1. Zr2TiSnS6Se2 [Cm, #8]: BEEF-vdW (remark: doubtful: the cell and its end members may not have kept one structure) enthalpy of mixing ΔH_mix from the P3m1 end members ZrTiS3Se and ZrSnS3Se 19.61 meV per atom